When arsenic at the tellurium position (As_Te) in Pb2CdSeTe2 (P-3m1, #164) (sublattice concentration 1/8) is calculated with r2SCAN-L (remark: doubtful: the moment doesn't fit the electron count, so bands are partly filled on this k-mesh), the net spin magnetization integrated over the cell is 0.889 μB and the maximum site-projected spin moment is 0.101 μB.

We ran PBEsol on NbNi2Zn3 (P4/mmm, #123) and found that its formation energy from the elements is -0.19 eV per atom.